DFT results

| formula | system | theory | remark | result |
|---|---|---|---|---|
| SiMe3Cl adsorbed on bare β-Ga2O3(010) | coverage 0.73 per nm², intact | HSE06-D3//r²SCAN+rVV10 | not checked against measurements; the surface is metastable, as it has a lower form; at best metastable, as a reacted form is lower in r2SCAN+rVV10 | ΔE_ads (negative means binding) -1.19 eV |
| SiH3OH* on Mo(321) | - | RPBE//rev-vdW-DF2 | the same calculation in rev-vdW-DF2 missed its lab check; some starts fell apart, so it may be short-lived | binding energy to the surface (negative if bound) -1.67 eV; formation energy (gas-phase references: H2O, SiH4, H2) -2.17 eV |
| Hf(NMe2)4 adsorbed on hydroxylated monoclinic HfO2(001), with 7.6 bridging OH per nm² | coverage 0.95 per nm², intact | RPBE-D3//r²SCAN+rVV10 | not checked against measurements; at best metastable, as a reacted form is lower in r2SCAN+rVV10 | ΔE_ads (negative means binding) -1.65 eV |
| MeCHO adsorbed on amorphous Si3N4 with 4.3 NH2 and 4.3 NH per nm² | coverage 0.86 per nm², intact | HSE06-D3//r²SCAN+rVV10 | not checked against measurements; one small patch, and a learned potential made the glass; the surface is metastable, as it has a lower form; at best metastable, as a reacted form is lower in r2SCAN+rVV10 | ΔE_ads (negative means binding) -0.79 eV |
| Hf(OEt)4 adsorbed on amorphous SiO2 with 4.1 OH per nm² | coverage 0.34 per nm², intact | r²SCAN+rVV10 | this method missed its lab check; one small patch, and a learned potential made the glass; counts from the monomer, though the vapour can be largely dimers; the surface is metastable, as it has a lower form; at best metastable, as a reacted form is lower in r2SCAN+rVV10 | ΔE_ads (negative means binding) -1.52 eV |
| Al(CH3)3* on Ru(10-15) | - | RPBE//rev-vdW-DF2 | the same calculation in rev-vdW-DF2 missed its lab check; some starts fell apart, so it may be short-lived | binding energy to the surface (negative if bound) -1.54 eV; formation energy with Al(s), CH4(g) and H2(g) as reference states 0.57 eV |
| CH3 adsorbed on Ir(111)-(2×2)-O with 0.25 ML O in fcc hollows | coverage 0.98 per nm², intact | RPBE | not checked against measurements | ΔE_ads (negative means binding) -1.72 eV |
| InCl3 adsorbed on a bare anatase TiO2(101) slab | coverage 0.86 per nm², intact | RPBE-D3//r²SCAN+rVV10 | not checked against measurements; counts from the monomer, though the vapour can be largely dimers | ΔE_ads (negative means binding) -1.75 eV |
| CH3F on OH/H-terminated Si(100)-(2×1), one of each per dimer, with the OH groups all on one side of the dimer row | coverage 0.85 per nm², intact | r²SCAN+rVV10 | not checked against measurements | ΔE_ads (negative means binding) -0.34 eV |
| Ga(iPr)3 adsorbed on hydroxylated α-Al2O3(0001), with 15.3 bridging OH per nm² | coverage 0.73 per nm², intact | ωB97M-V//r²SCAN+rVV10 | not checked against measurements | ΔE_ads (negative means binding) -1.22 eV |
| tricarbonyl(1,3-cyclohexadiene)ruthenium adsorbed on TiN(111), with a full layer of O in the places of the next N, and H on one O in three | coverage 1.08 per nm², intact | rev-vdW-DF2 | not checked against measurements; an idealized termination | ΔE_ads (negative means binding) -0.74 eV |
| hydroxylated wurtzite ZnO(10-10) with 3.0 terminal OH, 3.0 bridging OH and 3.0 H2O per nm², with SiF4 adsorbed | coverage 0.75 per nm², intact | ωB97M-V//r²SCAN+rVV10 | not checked against measurements | ΔE_ads (negative means binding) -0.95 eV |